Simulation summary

[PET-OMat-S (machine-learned potential)] Ge2Si5 (P1), neutral silicon vacancy defect (Vac(Si)) (site 4 of 10), 28-atom cell, Si-rich: E_f = 2.74 eV
[LDA] Cr2O3 (R-3c), neutral interstitial hydrogen (H(i)), 40-atom cell, Cr-rich (remark: doubtful: it includes the strain energy of another functional's geometry): E_f = 1.30 eV
[LDA] TiSSe (P3m1), neutral selenium self-interstitial (Se(i)), 27-atom cell, from the pure elements: E_f = 2.58 eV
[MACE-MPA-0+D3(BJ) (machine-learned potential)] Ba2ZrSnO6 (Fm-3m), neutral tin vacancy defect (Vac(Sn)), 40-atom cell, from the pure elements: E_f = 10.86 eV